DFT results

Pca2₁ Hf₀.₅Zr₀.₅O₂ with Ba on 6.25% and W on 6.25% of the cation sites (stress-free, one quasi-random Hf14Zr14Ba2W2O64 cell) was studied in r2SCAN+rVV10, where its ECN(Ba) equals 7.0, its average first-shell bond length of Ba equals 2.513 Å, its ECN(Hf) equals 6.3, its average first-shell bond length of Hf equals 2.122 Å, its ECN(Zr) equals 6.5 and its average first-shell bond length of Zr equals 2.145 Å.